When the band of the torsion of OH bonded to Si (mixed with the motion of the slab's own bonds; the lower in wavenumber of 2 such; one mode per cell) at the reacting site after the step O-H* + SiMe3(NC4H8) → O-SiMe2(NC4H8)* + CH4 on amorphous SiO2 with 4.1 OH/nm² (1.5 nm² cell) is calculated with r²SCAN+rVV10 (remark: not checked against measurements; one small patch, and a learned potential made the glass; the product may have lower forms; less sure, as it couples to atoms that were held), the surface-normal component of the infrared intensity per cell is 0.0 km/mol.